At the HSE06@PBE level, triclinic Cs4H4Se3SO16 (P1, triclinic) shows a computed smallest direct gap of 5.758 eV.
According to HSE06@PBE, chalcopyrite MgSnAs2 has a computed smallest direct gap of 1.156 eV.
According to DFT-PBEsol, rhombohedral Ge7Si3 (R3m, rhombohedral) (-1.6% isotropic strain within the (10-10) plane) has a computed smallest direct gap of 0.277 eV.
At the DFT-PBEsol level, rhombohedral MgCdS2 (R3m, rhombohedral) (-1.5% isotropic strain within the (10-10) plane) shows a computed smallest direct gap of 1.814 eV.
According to rev-vdW-DF2, SnSiGeO6 (P1) (-4.5% biaxial strain in the (001) plane, other dimensions held) has a computed smallest direct gap of 3.198 eV.
According to DFT-HSE06, Cs2RbPb3I9 (P-3m1) has a computed smallest direct gap of 1.964 eV.
At the mBJ level, hexagonal InScO3 (P6_3/mmc, hexagonal) (lattice fixed to that of InGaO3) shows a computed smallest direct gap of 4.809 eV.
According to rev-vdW-DF2, cubic Na2TaBiO6 (Fm-3m, cubic) (at a pressure of 12 GPa) has a computed smallest direct gap of 1.520 eV.
Experimentally, unstrained HfO2 (phase not stated) has a smallest direct gap of 5.9 eV. According to DFT-PBE, HfO2 (P42/nmc) (+2% uniaxial strain along [001], other dimensions held) has a computed smallest direct gap of 4.659 eV.
At the LDA (VWN) level, AuBiNCl (R3m) shows a computed smallest direct gap of 0.584 eV.
According to PBE+D3(BJ), rhombohedral In2PCl (R3m, rhombohedral) has a computed smallest direct gap of 1.224 eV.
According to rev-vdW-DF2, monoclinic AlB5N4P2 (Cm, monoclinic) (at a pressure of 4 GPa) has a computed smallest direct gap of 1.453 eV.